Simulation summary

W$_{2}$ScNaO$_{8}$ in #164; DD-r2SCANH; computed smallest direct gap: 7.364 eV; median energy of the optical transitions: 11.51 eV
MgCd2Zn2O5 in P1, -3% biaxial strain in the (001) plane, other dimensions held; DFT (r2SCAN); computed smallest direct gap: 0.930 eV
PbZnSe2 in I-42d; GW (G0W0 from r2SCAN); computed smallest direct gap: 1.597 eV
ordered Mg$_{0.25}$Cd$_{0.75}$O in #47, +3% equibiaxial strain in (001); hybrid DFT (HSE06); computed smallest direct gap: 1.218 eV; mean in-plane stress, positive in tension: 6.809 GPa
BaHOBr in #186; HSE12; computed smallest direct gap: 6.240 eV; hole mass (harmonic mean over directions): 2.060 m_e
Al$_{4}$In$_{2}$P$_{3}$Sb$_{3}$ in #156, -2% equibiaxial strain in (0001); hybrid DFT (HSE06); computed smallest direct gap: 0.267 eV
Al$_{3}$B$_{3}$N$_{3}$SbP$_{2}$ in #157, -0.75% equibiaxial strain in (0001); evGW0@PBEsol; computed smallest direct gap: 1.426 eV; median energy of the optical transitions: 6.501 eV
Ga$_{8}$P$_{4}$As$_{3}$Sb in #156, +2% strain along [11-20], no Poisson relaxation; hybrid DFT (HSE06); computed smallest direct gap: 0.211 eV
Pb2STe in I-42d; DFT (LDA) (remark: doubtful: the result may owe much to the strain of another method's geometry); computed smallest direct gap: 0.497 eV
Ga$_{2}$Se$_{2}$Te in #109, -1% equibiaxial strain in (100); hybrid DFT (HSE06); computed smallest direct gap: 2.691 eV; hole mass (harmonic mean over directions): 0.492 m_e; energy relative to the unstrained cell: 0.968 meV/atom; mean in-plane stress, positive in tension: -0.588 GPa
C$_{10}$H$_{18}$Br$_{2}$N$_{4}$S$_{2}$Sn in #2, at 1 GPa; optB88-vdW; computed smallest direct gap: 3.460 eV
ZnCd$_{2}$SSe$_{2}$ in #36; r2SCANh; computed smallest direct gap: 2.041 eV
β-tin monosulfide in #63, under biaxial strain of +3% in the (001) plane, other dimensions fixed; DFT-PBEsol; computed smallest direct gap: 0.583 eV [measured: unstrained SnS (orthorhombic, Pnma): smallest direct gap = 1.3 eV (bulk)]
TlBi$_{2}$S$_{4}$Cl in #12, at 1.5 GPa; hybrid DFT (HSE06); computed smallest direct gap: 2.129 eV
SnNa$_{2}$BrI$_{3}$ in #107, at 3 GPa; GW (G0W0 from r2SCAN); computed smallest direct gap: 1.072 eV
Mg2Ta2O7 in C2/m; hybrid DFT (HSE06); computed smallest direct gap: 5.597 eV; median energy of the optical transitions: 10.44 eV
Rn in #194; RS-DDH; computed smallest direct gap: 8.065 eV
C8H6N2O2S4 in P-1, at 3 GPa; HSEsol; computed smallest direct gap: 1.582 eV; hole mass (harmonic mean over directions): 0.538 m_e
Al$_{2}$IrCoBe$_{8}$ in #115, +0.5% axial strain in the [100] direction; DFT (r2SCAN); computed smallest direct gap: 0.657 eV
AlGa$_{4}$InSb$_{6}$ in #25; hybrid DFT (HSE06); computed smallest direct gap: 0.851 eV; median energy of the optical transitions: 3.979 eV
Zn$_{2}$Si$_{2}$PSb$_{2}$As in #5; hybrid DFT (HSE06); computed smallest direct gap: 1.100 eV
Ag2ZrSe3 in Cmc21; hybrid DFT (HSE06); computed smallest direct gap: 1.325 eV
Cs2CuIrCl6 in Fm-3m; HSE03; computed smallest direct gap: 1.729 eV
C$_{7}$H$_{8}$O$_{2}$Te in #2, +0.75% axial strain in the [010] direction; r2SCAN+D3(BJ); computed smallest direct gap: 2.238 eV